DFT results

| crystal | symmetry | functional | result |
|---|---|---|---|
| Ti3GaN | P4/mbm | DFT (r2SCAN) | ε′(633 nm) 4.3; imaginary part of the dielectric function at 633 nm 24 |
| Sc$_{2}$CoSi$_{2}$ | Pbam | DFT (r2SCAN) | PDOS(E$_{F}$) of scandium 3d orbitals per eV per atom of Sc 0.68; PDOS(E$_{F}$) of cobalt 3d orbitals per eV per atom of Co 0.59; PDOS(E$_{F}$) of silicon 3p orbitals per eV per atom of Si 0.12 |
| YIr$_{2}$Ge$_{2}$ | I4/mmm | DFT (r2SCAN) | average QTAIM atomic volume of Y 15.2 Å³; average QTAIM atomic volume of Ir 20.7 Å³; average QTAIM atomic volume of Ge 15.5 Å³ |
| MoPd$_{4}$Pt$_{3}$ | Pmmn | DFT (r2SCAN) | CIE L* 89; redness (a*) 0.00; b* value 2; C*$_{ab}$ 2 |